r²SCAN+D3(BJ)-ATM gives the (11-20) face of ilmenite-type MgSnO3 (space group #148) (5.3 Å slab) a surface energy of 1.69 J/m2.
PBE predicts that Ta3CN2 (space group Amm2) has a volume of 11.8 Å³/atom.